* gaseous Zr(SiH3)(NMe2)3, name: tris(dimethylamido)(silyl)zirconium: PBE0-D3(BJ)//ωB97X-D3(BJ) (remark: not checked against measurements) vertical ionization energy 7.55 eV, adiabatic ionization potential 7.04 eV, AEA 0.15 eV, vertical detachment energy of the anion 0.65 eV
* gaseous Ru(OMe)3, name: trimethoxoruthenium: CCSD(T)//ωB97X-D3(BJ) (remark: not checked against measurements) vertical ionization energy 7.82 eV, adiabatic ionization potential 7.55 eV, electron affinity (vertical) 0.94 eV
* gaseous BMe2(CH2SiMe3), name: dimethyl(trimethylsilylmethyl)borane: B2GP-PLYP-D3(BJ)//ωB97X-D3(BJ) vertical ionization energy 9.85 eV, adiabatic ionization potential 8.95 eV
* gaseous V(NtBu)H3, name: (tert-butylimido)trihydridovanadium: r2SCAN-D4//ωB97X-D3(BJ) (remark: not checked against measurements; the double hybrid and the other functionals disagree) vertical ionization energy 9.77 eV
* gaseous MgH(NEt2), name: (diethylamido)hydridomagnesium: CCSD(T)//ωB97X-D3(BJ) (remark: not checked against measurements) vertical ionization energy 7.47 eV, adiabatic ionization potential 7.22 eV
* gaseous Cu(nacnac)(N2), name: (N,N'-dimethyl-2,4-pentanediiminato)(dinitrogen)copper: ωB97M-V//ωB97X-D3(BJ) (remark: not checked against measurements) vertical ionization energy 6.61 eV, adiabatic ionization potential 6.47 eV
* gaseous SiCl2(NEt2), name: dichloro(diethylamido)silicon: CCSD(T)//ωB97X-D3(BJ) (remark: not checked against measurements) vertical ionization energy 7.52 eV, adiabatic ionization potential 6.47 eV, electron affinity (vertical) 1.16 eV, AEA 2.30 eV, vertical detachment energy of the anion 3.30 eV
* gaseous SnCl3(hfac), name: trichloro(hexafluoroacetylacetonato)tin: B2GP-PLYP-D3(BJ)//ωB97X-D3(BJ) (remark: not checked against measurements) vertical ionization energy 10.79 eV, adiabatic ionization potential 10.04 eV, electron affinity (vertical) 2.06 eV, AEA 2.79 eV, vertical detachment energy of the anion 3.37 eV